DFT results

crystal, space group, system, functional, remark, result
amorphous indium-gallium oxide (1:1 In:Ga), -, "19 O atoms (those within 4 Å of the defect) at an O vacancy with one H 3.2 Å away (charge -1; as H on metal; the missing O was bonded to 1 In and 2 Ga; the metals nearest to the vacant site are In at 1.7 Å, Ga at 1.7 Å, Ga at 2.2 Å, Ga at 2.6 Å and Ga at 3.5 Å)", r²SCAN, "not checked against measurements; a learned potential made the glass; metals trap two of the electrons, and in HSE06 such forms are almost never as stable as charge +1; includes a lasting rearrangement of the glass; without the cell's charged background, about 0.2 eV higher per unit of positive charge", mean initial-state O 1s binding-energy shift (relative to the same atoms without the defect) -0.08 eV
outward diffusion of N at the Al/Ir-terminated IrAl(110) surface, -, "the most weakly bound atom of an adsorbed layer of 5.9 N atoms/nm² (3 per cell), with the others left on the surface, from its most stable site 2.15 to 4.3 Å deep to that up to 2.15 Å deep", RPBE on rescaled rev-vdW-DF2 geometries, "not checked against measurements; the layer reconstructs the surface, and other reconstructions may be lower; a whole plane shifted sideways, so it may depend on the slab's size", overall barrier (without zero-point energy) 0.89 eV
alpha-Al2O3, R-3c, "Ga on Al's site next to Hf on Al's site, in its lowest form at each charge", DD-r²SCAN, not checked against measurements, "relaxation volume (charge -1, Fermi level at the valence band top) 21.3 Å³; relaxation volume (charge -1, Fermi level at the conduction band bottom) 13.3 Å³; slope of the formation energy with tensile biaxial strain in the (001) plane (charge -1, Fermi level at the valence band top) -752 meV/%; slope of the formation energy with tensile strain under uniaxial stress along [100] (charge -1, Fermi level at the valence band top) -265 meV/%"
baddeleyite (ZrO2), -, "Mn replacing Zr, charge -1, spin 2, about C1 symmetry, nucleus: Zr with 7 O at 2.05 to 2.28 Å, 3.13 Å from the atom with the most spin", HSE, not checked against measurements, quadrupole coupling eQVzz/h of ⁹¹Zr -24.5 MHz; field-gradient asymmetry η 0.29
amorphous In-Ga oxide (In:Ga = 1:5), -, "O atom (bonded to 1 In and 2 Ga; 3.39 Å from the defect) (the higher in coupling of 2 such) at interstitial H (charge -1; as a hydroxyl; nearest metals Ga at 2.6 Å, Ga at 2.6 Å, Ga at 2.7 Å, Ga at 2.8 Å and Ga at 3.0 Å)", LAK on r²SCAN geometries, "such values missed their lab check; a learned potential made the glass; metals trap two of the electrons, and in HSE06 such forms are almost never as stable as charge +1; includes a lasting rearrangement of the glass", quadrupole coupling C_Q of ¹⁷O 4.19 MHz
Mo on Si's site near the interface of amorphous SiO2 on monolayer MoS2, -, "3.1 Å into the amorphous SiO2 from interface 2, at a site bonded to 4 O", HSE06+D3(BJ), one site in one model; one charge is only metastable; includes a wider rearrangement of the stack; the defect moves or rebonds away from this site; not converged with the cell's size; this method missed its lab check, transition level above valence band of monolayer MoS2 (0/-1) 2.89 eV; transition level below conduction band of monolayer MoS2 (0/-1) -0.77 eV; transition level above valence band of amorphous SiO2 (0/-1) 5.65 eV; transition level below conduction band of amorphous SiO2 (0/-1) 1.82 eV
a Si dangling bond (backed by two Si and one O) with added SH near the interface of HfSiO4 on Si(001), -, "0.6 Å into the Si from interface 2, the lower (001) face of Si against HfSiO4", r²SCAN, "one site in one model; the site was built around H, so may be tight; a lower structure may be missing; not checked against measurements", "passivation reaction energy (negative if exothermic) exchanging atoms with orthorhombic S8 and H2 molecules (Fermi level at mid-gap of Si) -1.33 eV; passivation reaction energy (negative if exothermic) from H2S, releasing 1/2 H2 (Fermi level at mid-gap of Si) -1.04 eV"
clean Cu(111) surface, -, "O atom (bonded to C and Ti) of intact adsorbed Ti(OiPr)4, surface coverage 0.67 nm⁻²", r²SCAN on r²SCAN+rVV10 geometries, -, Bader charge of O (ground state) -1.15 e
hydroxylated (001) surface of monoclinic HfO2 with 7.6 bridging OH groups per nm², -, "surface O atom (bonded to O and 3 Hf; 2.2 Å below the adsorbate-free surface's top heavy atom) beside reacted F2 (split into 2 × F (on Hf)), surface coverage 0.95 nm⁻²", r²SCAN on r²SCAN+rVV10 geometries, other products may be lower, Bader charge of O (ground state) -0.67 e
ZrSi2, Cmcm, "Cr on Si's site, the lowest of the inequivalent sites, rich limits set by the pure elements or spontaneous vacancies, ignoring other compounds", PBEsol on r²SCAN geometries, not checked against measurements, "solution energy (Zr-rich, Cr from bulk Cr) 0.74 eV; solution energy (Si-rich, Cr from bulk Cr) 1.88 eV"
ZrB2, #191, "dissolved Bi, Δμi ≤ 0 and vacancy E_f ≥ 0 as the only bounds on the rich limits, no limits from other compounds", RPBE on r²SCAN geometries, the same calculation in r2SCAN missed its lab check; may not be converged with the cell's size; this route is in doubt, "equilibrium activation energy of diffusion by Zr vacancies, from its most stable site (Zr-rich) 9.77 eV; equilibrium activation energy of diffusion by Zr vacancies, from its most stable site (B-rich) 6.78 eV"
amorphous InGaZnO4 capped with amorphous SiO2 (model no. 2), -, "Ga vacancy with added H (charge -2; 1.1 Å into the amorphous InGaZnO4 from the interface; nearest its centre are O at 0.6 Å, H at 1.3 Å and In at 1.8 Å) in a stack", PBEsol on HSE06 geometries, atoms' shifts narrowly missed their lab check; one small model of the interface; includes a wider rearrangement of the stack; atoms move off their sites, initial-state O 1s binding-energy shift caused by the defect (one atom 2.8 Å from the defect's centre) -0.79 eV; initial-state Zn 2p binding-energy shift caused by the defect (one atom 2.9 Å from the defect's centre) -1.20 eV; initial-state O 1s binding-energy shift caused by the defect (one atom 3.1 Å from the defect's centre) -0.84 eV; initial-state O 1s binding-energy shift caused by the defect (mean over 2 atoms 3.2 Å from the defect's centre) -0.80 eV; initial-state O 1s binding-energy shift caused by the defect (one atom 3.5 Å from the defect's centre) -2.36 eV; initial-state O 1s binding-energy shift caused by the defect (one atom 3.6 Å from the defect's centre) -1.92 eV
unsupported (-111) nanosheet comprising 6 cationic layers of m-Hf0.5Zr0.5O2 (P21/c), -, "Hf and Zr on alternating planes, each surface covered with 2 H2O per 44 Å² cell", one-shot HSE06 on r²SCAN+rVV10 orbitals and geometries, not checked against measurements, energy relative to the bulk monoclinic (P21/c) phase and free H2O at 0 K 50.5 meV per cation
rutile SnO2, -, "Zn replacing Sn complexed with Ga replacing Sn, charge -2, spin 1/2, about Cs symmetry, nucleus: Ga with 6 O at 1.93 to 2.09 Å, part of the defect, 2.09 Å from the atom with the most spin", DD-PBE0 on HSE06 geometries, the isotropic part lacks core polarization, isotropic ⁶⁹Ga hyperfine coupling a -46.1 MHz; axial ⁶⁹Ga hyperfine coupling b (A∥ = a + 2b) -0.36 MHz
"In-Ga-Zn oxide (amorphous, 3:2:1 metal atomic ratio)", -, metal atom (of those within 4 Å) whose 1s level changes most at an O vacancy (charge +2), LAK ΔSCF on r²SCAN geometries, not checked against measurements; a learned potential made the glass; most sites include a lasting rearrangement of the glass, scatter (1σ) of the core-level Zn 2p binding-energy shift (over 9 sites where that is Zn) 0.43 eV
one C atom on free-standing graphene with a divacancy rebuilt as three pentagons and three heptagons, -, -, r²SCAN+rVV10, r2SCAN+rVV10 missed the one such barrier measured; bonds of the sheet break open; may not be converged; changing places with one of the sheet's atoms may be far easier, energy relative to the free atom (at the transition state for passing through) -4.09 eV; energy relative to an adatom on the pristine sheet (at the transition state for passing through) -3.09 eV